DFT results

Task: estimate the r2SCAN result for O_i near the SiO2/Si3N4 interface (0.5 Å into the amorphous Si3N4 from interface 1, bonded to 2 Si at charge +1, bonded to 2 Si at charge -2) (remark: one site in one model; shallow levels aren't counted; the defect moves or rebonds away from this site; its depth differs with its charge).
Answer: stable charge state at the VBM of amorphous Si3N4 0.00 e and stable charge q with the Fermi energy at the amorphous Si3N4 conduction-band edge -2 e